Calculated properties

[r²SCAN+rVV10] α-cristobalite SiO₂(101) with a single-silanol surface concentration of 4.9 × 10¹⁴ cm⁻², reaction Sn-O-H* + GaMe3 → Sn-O-GaMe2* + CH4 (next cycle's ligand exchange; following O-H* + SnCl4 → O-SnCl3* + HCl and then O-SnCl3* + H2O → O-SnCl2(OH)* + HCl and then O-SnCl2(OH)* + H2O → O-SnCl(OH)2* + HCl and then O-SnCl(OH)2* + H2O → O-Sn(OH)3* + HCl; the grafted Sn is bonded to one O and one OH of the surface), 1.63 nm² cell (remark: this method missed its lab check on barriers; the starting surface has a lower form): barrier height ΔE‡ referenced to the adsorbed reactant state = 0.76 eV, E_TS relative to the separated reactants = -0.24 eV, reverse barrier from the adsorbed products = 1.67 eV, overall activation energy (maximum energy increase from any state to any later state, including desorption) = 0.76 eV
[HSE] monoclinic zirconium dioxide [No. 14], Pt_Zr defect, net spin 1 μB at charge -3 and 0 μB at charge -4, in a metastable form at charge -4 (remark: one charge is never the lowest (negative U); it has rearranged away from the named sites; such values missed their lab check): E(q = -3, R_eq of q = -4) − E(q = -3, R_eq of q = -3) = 1.47 eV, S (q = -3, from the q = -4 geometry) = 72, effective phonon frequency ħΩ for charge state -3 in the -3/-4 configuration coordinate diagram = 17 meV, E(q = -4, R_eq of q = -3) − E(q = -4, R_eq of q = -4) = 1.51 eV, S (q = -4, from the q = -3 geometry) = 67, effective phonon frequency ħΩ for charge state -4 in the -3/-4 configuration coordinate diagram = 20 meV
[GGA-PBEsol] isolated Al adatom on monolayer WS₂ under 1.5% biaxial tensile strain (remark: the same calculation in r2SCAN+rVV10 missed its lab check on barriers): lowest hopping diffusion barrier = 0.202 eV
[LDA] graphitic-like hexagonal AlN (planarity enforced) with all-Y cation columns along c making up 16.7% of the cation sites, stress-free, Al40Y8N48 cell (remark: not checked against measurements): energy above the wurtzite phase = 257.7 meV per formula unit
[r²SCAN] P vacancy with added O near the interface of Al₂O₃ on In-terminated InP(001), 2.0 Å into the InP from interface 1, the upper cation-terminated (001) face of InP against Al2O3 (remark: one site in one model; includes a wider rearrangement of the stack; not checked against measurements): reaction energy ΔE of passivation by atom exchange with O₂ molecules, for a Fermi level in the middle of the InP band gap (ΔE < 0 if exothermic) = -2.82 eV, passivation reaction energy (negative if exothermic) from H2O, releasing H2 (Fermi level at mid-gap of InP) = -0.33 eV
[r²SCAN] Mg replacing Ga near the interface between an Al₂O₃ overlayer and GaN(0001), 0.6 Å into the GaN from interface 1, the Ga face, (0001), of GaN against Al2O3 (remark: one site in one model; shallow levels aren't counted): thermodynamically stable charge state for all Fermi levels in the GaN gap = -1 e
[HSE] wurtzite gallium(III) nitride, Pt_Ga defect, charge +2, spin 1/2, about Cs symmetry, nucleus: Ga with 4 N at 1.92 to 2.01 Å, 3.28 Å from the atom with the most spin, mean of 2 alike (remark: the isotropic part lacks core polarization): ⁶⁹Ga A-tensor eigenvalue of least magnitude = 11.2 MHz, middle principal value of A(⁶⁹Ga) by magnitude = 12.3 MHz, ⁶⁹Ga A-tensor eigenvalue of largest magnitude = 19.8 MHz
[rev-vdW-DF2//r²SCAN+rVV10] Si(100)-(2×1) fully terminated by H–Si–Si–OH dimers, all oriented the same way along the row, reaction O-H* + Zr(NMe2)4 → O-Zr(NMe2)3* + HNMe2 (first ligand exchange), 1.18 nm² cell (remark: not checked against measurements; other bonds change too): reaction energy from separated reactants to separated products = -1.56 eV, energy of the adsorbed products relative to the separated reactants, prior to desorption = -2.77 eV, desorption energy of the gaseous byproduct = 1.21 eV
[HISS + one-dimensional multiphonon theory with HSE06 coupling] A-type lanthana, Cu_La defect, net spin 1 μB at charge -1 and 0 μB at charge -2 (remark: it has rearranged away from the named sites; one vibration describes it poorly; the host also self-traps holes; other routes probably dominate; depends on where the coupling is taken; such values missed their lab check badly, and real capture can be far faster): hole capture cross section by direct multiphonon emission at 300 K for the defect in charge state -2 = 1.8e-18 cm²
[LC-ωPBE-D3(BJ)/SMD//B3LYP-D4] the aqueous cleavage of the Si-O bond of Si(CH3)2(OH)-OSiH3 (a cluster model of a low-k organosilicate) by HO2⁻ (keeping its O-O bond), 3 further explicit waters, etchant at 1 mol/L, associative path (remark: this method missed its lab check; the change with temperature is unreliable): decadic logarithm of the Eyring–Polanyi rate per bond in s⁻¹ at 80 °C with etchant at 1 mol dm⁻³ = 2.3
[r²SCAN with half a core hole] amorphous oxide of In and Ga in the atomic ratio 1:2, O atom (of a hydroxyl; neighbours Ga at 1.90 Å (which has 4 O), Ga at 1.95 Å (5 O); H at 1.002 Å; 1.0 Å from the defect) at interstitial H (charge +1; as a hydroxyl; nearest metals Ga at 2.2 Å, Ga at 2.4 Å, Ga at 2.5 Å, In at 2.9 Å and Ga at 3.3 Å), 1 eV broadening, energy scale calibrated to ZnO's measured peak (remark: such values missed their lab check; a learned potential made the glass): E_onset (O K-edge, σ = 0.25 Mb) = 533.81 eV, centroid energy of the O K-edge absorption spectrum between 528 and 548 eV = 540.63 eV, O K-edge NEXAFS peak position (1st of 2) = 537.9 eV, hν at the 2nd of 2 O K-edge absorption maxima = 540.8 eV
[r²SCAN] an O vacancy near the interface of amorphous SiO2 on amorphous InGaZnO4, 5.6 Å into the amorphous SiO2 from interface 1 (remark: one site in one model; one charge is only metastable; includes a wider rearrangement of the stack; an unsure charge correction; the same calculation in HSE06 missed its lab check): (+2/+1) charge transition level above the a-InGaZnO₄ VBM = 3.62 eV, (+2/0) charge transition level above the a-InGaZnO₄ VBM = 3.23 eV